First-principles data

Q: What does rev-vdW-DF2 give for a bromine dopant on a selenium site in Pt5S8Se2 in P-3m1 (1 in 6) (remark: doubtful: it includes the strain energy of another functional's geometry)?
A: The substitutional energy is 0.36 eV.

Task: estimate the r²SCAN result for a (100)-oriented surface of TaNb2Ge2 in P4/mbm (10.2 Å film).
Answer: electronic density of states near the Fermi level (within about 0.2 eV) 0.513 states/eV per atom

Q: What does PET-OMAD-S (machine-learned potential) give for a (11-20)-oriented surface of CdHgS2 in R3m (6.2 Å film)?
A: The E_surf is 0.35 J m-2.

Q: What does PBEsol give for the (100) surface of Zr2Rh2Au in P4/mbm (3.7 Å film)?
A: The electronic density of states near the Fermi level (within about 0.2 eV) is 1.277 states/eV per atom.

Q: What does LDA give for the (0001) surface of Ag8Cu in R-3 (6.9 Å film) (remark: doubtful)?
A: The work function is 4.96 eV.

Q: What does HISS give for haydeeite (MgH6Cu3O6Cl2)?
A: The computed highest occupied to lowest unoccupied eigenvalue gap is 4.909 eV and the highest spin magnetic moment among all atomic sites is 0.794 Bohr magnetons.

Experiment gives undoped Cs2Hg3Se4 (Ibam) a band gap of 2.6 eV.
Q: What does HSE06 give for neutral selenium on the mercury site (next to 2 Se) in Cs2Hg3Se4 in C2/m (36-atom cell)?
A: The computed largest E_g near the Fermi energy is 1.972 eV and the computed highest occupied to lowest unoccupied eigenvalue gap is 1.972 eV.

Task: estimate the optPBE-vdW result for Hf3GeCN in P-3m1 (remark: doubtful: it includes the strain energy of another functional's geometry).
Answer: formation energy per atom -1.17 eV/atom